Computed values

Compound, Space group, Case, Functional, QTAIM charge of Ca in the ground-state configuration [e], μ(Ca) in the lowest-energy state [μ_B], Relaxation volume Ω_rel of the lowest-energy state [Å3], Shortest Ca-Si distance in the lowest-energy state [Å], Shortest Ca-Ru distance in the lowest-energy state [Å]
ruthenium monosilicide, "Pm-3m, cubic", "vacancy-mediated Ca diffusion, replacing ruthenium, with a ruthenium-site vacancy as its partner", DFT (r2SCAN), 1.11, 0, 7.0, 2.67, 2.90